{"formula": "non-crystalline InGaZnO₄ formed by cooling at 270 kelvin per picosecond", "case": "Zn atom (neighbours O at 2.06, 2.08, 2.26 and 2.31 Å; H at 1.67 Å; nearest metal Zn at 3.14 Å; 1.67 Å from the defect) at an O vacancy holding two H (charge 0; as two H on metals; the missing O was bonded to 2 In and 2 Zn; nearest metals Zn at 1.8 Å, Zn at 2.0 Å, In at 2.2 Å, Ga at 3.4 Å and Ga at 3.5 Å)", "xc": "DFT (r2SCAN)", "remark": "not checked against measurements; a learned potential made the glass; includes a lasting rearrangement of the glass; with the core hole its sign may differ", "initial-state zinc 1s core-electron binding energy minus its mean value in the film without defects [eV]": 0.50, "initial-state ΔBE(Zn 1s) vs. the same atom without the defect [eV]": 0.45}